Calculated properties

According to r2SCAN+rVV10, a full inhibitor layer of octylphosphonic acid (bound by OctPO3H2 → PC8H18O3* + ½ H2) on pristine W(110) (1.48 nm² cell, 5.4 molecules per nm²) (remark: its electronic state is in doubt; some protons have moved) has a work function of 2.20 eV.
According to DFT (r2SCAN), 4H-SiC (P63mc) with Sn on 2.78% of the Si sites (1.3×10²¹ cm⁻³) (periodic array of neutral dopants, site beside 4 C (hexagonal), at the undoped r2SCAN lattice, site symmetry 3m, no spin-orbit coupling) (remark: not checked against measurements; another form is close in energy, and other methods may prefer it) has a band velocity relative to the undoped band's (corrected for the array's band folding, conduction band, at the level that one electron per dopant would reach) of 0.99, a spectral weight kept by the unfolded band (conduction band, at the level that one electron per dopant would reach) of 96 %, a share of the band on Sn (conduction band, at the level that one electron per dopant would reach) of 2.2 % and a share of the band on the replaced atom before doping (conduction band, at the level that one electron per dopant would reach) of 1.9 %.
At the HSE06 ΔSCF on r2SCAN+rVV10 geometries level, an F atom (bonded to Nb; accepting an H bond from O; one of 4 alike) of intact adsorbed NbF5 on (101) surface of α-cristobalite SiO2 with a single-silanol density of 4.9 nm⁻² (coverage 0.61 per nm²) (remark: its lab check passed, but had no case like this) shows a core-level F 1s binding energy (from the vacuum level of the adsorbate-free surface, calibrated to one measured line) of 691.49 eV.
According to HISS, Te incorporated on the O sublattice in monoclinic hafnium oxide (on the O site with 3 Hf neighbours at a mean 2.08 Å, net spin 0 μB at charge 0 and 1 μB at charge -1) has a mass-weighted displacement ΔQ between the charge states (0/-1) of 2.69 amu^½ Å and a largest displacement of an atom between the charge states (0/-1) of 0.19 Å.
At the scalar-relativistic r2SCAN level, an isolated neutral Ge–Ge atom pair (lowest electronic state found, head-on collision, by centre-of-mass energy) (remark: not checked against measurements) shows a distance of closest approach (at 1000 eV) of 0.581 Å and a distance of closest approach (at 3000 eV) of 0.4047 Å.
According to HSE06-D3(BJ)//r2SCAN+rVV10, the reaction Zr(Me2amd)2* + H(Me2amd)(g) → Zr(Me2amd)3* + H* (on O) (Me2amd = N,N'-dimethylacetamidinate) at a top Zr atom (originally bonded to 6 O) on clean m-ZrO2(-111) (1.33 nm² cell) (remark: not checked against measurements; a state may be metastable; crowded by its periodic images; the last uptake includes an O atom's return to its site) has a reaction energy of the ligand's uptake of -0.61 eV.
According to PBEsol ΔSCF on r2SCAN+rVV10 geometries, an Al atom (bonded to O and 2 C, and to 2 Rh of the surface) of intact adsorbed AlMe2(OiPr) on bare Rh(111) surface (coverage 1.01 per nm²) (remark: not checked against measurements; partly dissociated, with a bond stretched by over 18%; at best metastable, as a reacted form is lower) has a core-level Al 2p3/2 binding-energy shift (relative to Al bonded to O and 2 C in gaseous AlMe2(OiPr), after adding the adsorbate-free surface's work function) of -1.37 eV.
At the PBE0-D3(BJ)/SMD//B3LYP-D4 level, the aqueous cleavage of the Si-N bond of Si(NHSiH3)2(OH)-NHSiH3 (a cluster model of silicon nitride) by F⁻ with NH4⁺ (3 further explicit waters, etchant at 1 mol/L, its parts already together, associative path) (remark: this method missed its lab check; a lower path may exist; ωB97M-V's Si-N barriers are far below those from measured etch rates) shows a Gibbs energy barrier at 25 °C (largest rise from the reactants or any minimum reached first) of 85.5 kJ/mol and a log10 of the Eyring rate per bond in s⁻¹ (25 °C, 1 mol/L of preassociated etchant) of -2.2.
According to PBE0-D3(BJ)/SMD//B3LYP-D4, the formation of NH3 and GaBrCl2(H2O) from HBr and GaCl2(NH2)(H2O) in aqueous solution (undissociated molecules at 1 mol/L in pure water, no explicit solvent) (remark: checked against only a few measurements) has a Gibbs energy of reaction at 25 °C of -15.7 kJ/mol.
At the rev-vdW-DF2 level, C2 adsorbed at the Si-terminated (011) face of MnP-structured RhSi, with axes b < a < c shows a net Bader charge on the adsorbate of -1.71 e, a work function change on adsorption (one adsorbate per 1.58 nm²) of 0.04 eV and a highest harmonic wavenumber of the adsorbate of 1631 cm-1.
According to optB88-vdW//rev-vdW-DF2, the reaction Ti(N(CH3)2)4* + H* → Ti(N(CH3)2)3* + HN(CH3)2* on Al-terminated γ-TiAl(110) (remark: this method puts whole depositions too far uphill) has a reaction energy (each species adsorbed separately) of -0.79 eV.
According to HSE06 on r2SCAN geometries, an O atom (neighbours Ga at 1.85 Å (which has 4 O), Ga at 1.96 Å (4 O), Zn at 2.00 Å (4 O); 2.29 Å from the defect) at an O vacancy (charge +2; the missing O was bonded to 1 In, 1 Ga and 1 Zn; nearest metals In at 1.9 Å, Zn at 2.0 Å, Ga at 2.5 Å, Ga at 3.1 Å and Ga at 3.3 Å) in amorphous InGaZnO4 cooled from the melt at 270 K/ps (remark: such values missed their lab check; a learned potential made the glass) has a quadrupole coupling C_Q of ¹⁷O of 3.51 MHz and a field-gradient asymmetry η of 0.78.
At the hybrid DFT (HSE06) level, a vacancy of P in zinc-blende GaP [F-43m] (charge +2, spin 1/2, about C3v symmetry, nucleus: P with 4 Ga at 2.35 to 2.36 Å, 5.77 Å from the atom with the most spin, mean of 3 alike) (remark: this charge is never the stable one; the isotropic part lacks core polarization) shows a principal ³¹P hyperfine value (smallest in size) of 5.62 MHz, a principal ³¹P hyperfine value (middle in size) of 5.76 MHz and a principal ³¹P hyperfine value (largest in size) of 13.3 MHz.
According to DFT (r2SCAN), a Zn atom (neighbours O at 1.92, 1.93, 1.97 and 2.13 Å; nearest metal Zn at 3.09 Å; 2.26 Å from the defect) at interstitial H (charge 0; as H on metal; nearest metals Zn at 1.8 Å, Zn at 2.3 Å, Zn at 2.3 Å, Ga at 2.3 Å and Ga at 2.5 Å) in amorphous In-Ga-Zn oxide (In:Ga:Zn = 4:1:1) (remark: a learned potential made the glass; the structure isn't a minimum in HSE06; this form is never the stable one in HSE06) has a net s spin on the atom (in its PAW sphere) of -0.003 electrons, a net p spin on the atom (in its PAW sphere) of -0.004 electrons and a net d spin on the atom (in its PAW sphere) of 0.005 electrons.
At the r2SCAN ΔSCF on r2SCAN+rVV10 geometries level, an F atom (bonded to Ta; one of 4 alike) of intact adsorbed TaF5 on Ru(0001)-p(2×2)-O (θ = 1/4, hcp sites) (coverage 0.99 per nm²) (remark: its lab check passed, but had no case like this) shows a core-level F 1s binding energy (from the Fermi level, calibrated to one measured line) of 684.55 eV.
According to ωB97X-D3(BJ), the reactant complex of the gas-phase reaction Si(CH3)3(N(CH3)2) + cyclo[OSiH2OSiH2] → Si(CH3)3(OSiH2OSiH2N(CH3)2) (singlet; second reactant: a molecular model of a siloxane ring of two Si; surface modeled: silica) has an entropy at 298 K and 1 bar relative to the separated reactants of -192.4 J/(mol K) and a total Hirshfeld charge on the first reactant's atoms of 0.28 e.